First-principles data

r2SCAN+rVV10 run on face-centered cubic Rh (110) on an orthorhombic AlGaN2 (100) [wurtzite (11-20)] substrate, lattice match 2 finished: minimum distance across the interface d_min = 2.04 Å, interface dipole potential step ΔV = -0.359 eV
r²SCAN run on hexagonal Ta3NiB5 (No. 190) finished: formation energy from the elements = -0.72 eV/atom
r2SCAN+rVV10 run on R-3c Al2O3(0001) on Fm-3m CaO(100) finished: separation work = 1.85 J/m², minimum distance across the interface d_min = 1.78 Å, interface dipole potential step ΔV = 0.121 eV
r2SCAN+rVV10 run on cubic NaF (100) on a tetragonal PdS (001) substrate finished: separation work = 0.358 J/m², minimum distance across the interface d_min = 2.10 Å, interface dipole potential step ΔV = -1.22 eV
r²SCAN run on Cu2Mg3S4 (P42/nmc) finished: net spin moment = 0.00 Bohr magnetons per atom
r²SCAN run on Tl3Sr2YO8 (P21/m) finished: V/N = 14.6 A^3/atom
r2SCAN+rVV10 with HSE06 band edges run on F-43m ZnS(110) on P21/m HfSe3(001), fit 2 finished: ΔEv (ZnS relative to HfSe3) = -1.03 eV, ΔEc (ZnS relative to HfSe3) = 1.54 eV
r2SCAN+rVV10 run on cubic Na2S (111) on a monoclinic LaNbO4 (22-1) substrate finished: separation work = 0.573 J/m², minimum distance across the interface d_min = 2.15 Å, interface dipole potential step ΔV = -1.01 eV